RbAgGeF6 (space group P3m1), +1.6% uniaxial strain along [0001], other dimensions held / HSE06@PBE / theoretical direct band gap: 5.078 eV
chalcopyrite CuGaSe2 (space group I-42d) / PBEsol+D3(BJ) / theoretical direct band gap: 0.316 eV [experiment: band gap 1.7 eV (chalcopyrite)]